Simulation summary

According to r2SCAN, CoNiSi$_{3}$Ta in R3m, No. 160 has a lattice constant a of 3.858 Å, a lattice constant c of 19.39 Å, a density of 7.631 g/cm³, a mean distance to the nearest neighbour of 2.340 Å and a mean distance from Ta to its 10 nearest neighbours of 2.627 Å.